{"compound": "chlorine-passivated Si(100)-2×1 surface with a single Cl on every dimer atom", "system": "F atom (bonded to Si of the surface; 1.4 Å below the adsorbate-free surface's top heavy atom) of reacted XeF2 (split into Xe (with no bond to the surface) and 2 × F (on Si)), coverage = 0.85/nm2", "method": "r2SCAN+rVV10", "remark": "other products may be lower", "F–Si(surf) bond length [angstrom]": 1.62}
{"compound": "alpha-quartz SiO2", "space_group": "P3221, trigonal", "system": "F_O–F_i, C1-symmetric defect with net charge 0", "method": "PBEsol at r2SCAN's lattice", "length of the shortest F–Si bond at the defect center [angstrom]": 1.591, "defect bond length d_F-Si (2nd shortest) [angstrom]": 1.598}